{"formula": "W-Nb-Mo compound WNbMo4", "sg": "P-3m1, No. 164", "xc": "OFR2", "electronic density of states near the Fermi level (within about 0.2 eV) [states/eV per atom]": 0.518}
{"formula": "TiNiCuAl", "sg": "F-43m", "case": "-0.5% biaxial strain in the (001) plane", "xc": "DFT-LDA", "electronic density of states near the Fermi level (within about 0.2 eV) [states/eV per atom]": 0.517, "average vF [10⁵ m/s]": 3.135}
{"formula": "palladium gold oxide PdAuO2", "sg": "R-3m, No. 166", "xc": "GGA-PBEsol", "electronic density of states near the Fermi level (within about 0.2 eV) [states/eV per atom]": 0.605, "average vF [10⁵ m/s]": 3.793, "polarization-averaged intraband plasma energy [eV]": 4.564, "intraband plasma frequency ωp (E ∥ ab) [eV]": 5.073, "intraband plasma energy for polarisation parallel to the c axis [eV]": 3.320, "ρ × λ (directional average) [10⁻¹⁶ Ω m²]": 11.51}
{"formula": "Fe3Al2Sn", "sg": "P-3m1", "xc": "HSE", "electronic density of states near the Fermi level (within about 0.2 eV) [states/eV per atom]": 0.257, "DOS spin polarization near EF [%]": -39.95, "maximum site-projected spin moment [Bohr magnetons]": 2.714}
{"formula": "VTaCSe2", "sg": "P3m1, No. 156", "case": "+0.75% biaxial strain in the (11-20) plane", "xc": "rVV10", "electronic density of states near the Fermi level (within about 0.2 eV) [states/eV per atom]": 0.250, "strain energy Es [meV atom⁻¹]": 0.942, "mean in-plane stress σ∥ (positive = tensile) [GPa]": 1.185}
{"formula": "titanium niobium gallium carbide TiNbGaC", "sg": "P-3m1, No. 164", "xc": "r²SCAN+rVV10", "electronic density of states near the Fermi level (within about 0.2 eV) [states/eV per atom]": 0.317}
{"formula": "B2 RuAl", "xc": "TM", "electronic density of states near the Fermi level (within about 0.2 eV) [states/eV per atom]": 0.789, "average vF [10⁵ m/s]": 5.595}
{"formula": "Mo-Ru-Ag compound MoRuAg", "sg": "I4mm, No. 107", "xc": "optB88-vdW", "electronic density of states near the Fermi level (within about 0.2 eV) [states/eV per atom]": 0.791, "average vF [10⁵ m/s]": 3.889}
{"formula": "GeSi6C", "sg": "P-42m", "case": "on the lattice of SnSi6C", "xc": "r²SCAN", "electronic density of states near the Fermi level (within about 0.2 eV) [states/eV per atom]": 0.041}
{"formula": "In3BN4", "sg": "P-43m, No. 215", "case": "at 6 GPa", "xc": "GGA-PBEsol", "electronic density of states near the Fermi level (within about 0.2 eV) [states/eV per atom]": 0.039}
{"formula": "Li-In compound LiIn3", "sg": "I4/mmm, No. 139", "xc": "AM05", "electronic density of states near the Fermi level (within about 0.2 eV) [states/eV per atom]": 0.362, "average vF [10⁵ m/s]": 11.55}
{"formula": "Ga4NAs2P", "sg": "P3m1", "xc": "SCAN+rVV10", "electronic density of states near the Fermi level (within about 0.2 eV) [states/eV per atom]": 0.063}
{"formula": "Zr3RhSi3Ge2", "sg": "P-62m, No. 189", "case": "on the lattice of Zr3RhGa3Ge2", "xc": "HSEsol+SOC", "electronic density of states near the Fermi level (within about 0.2 eV) [states/eV per atom]": 0.483}
{"formula": "SrRu2Ge2", "sg": "I4/mmm", "xc": "BLYP", "electronic density of states near the Fermi level (within about 0.2 eV) [states/eV per atom]": 0.431}
{"formula": "W-Ru compound W5Ru3", "sg": "Cmmm, No. 65", "xc": "optB88-vdW", "electronic density of states near the Fermi level (within about 0.2 eV) [states/eV per atom]": 0.589}
{"formula": "tantalum tin selenide TaSnSe2", "sg": "P-6m2, No. 187", "case": "-1.5% uniaxial strain along [1-100]", "xc": "v2-sregTM", "electronic density of states near the Fermi level (within about 0.2 eV) [states/eV per atom]": 0.402, "average vF [10⁵ m/s]": 5.269}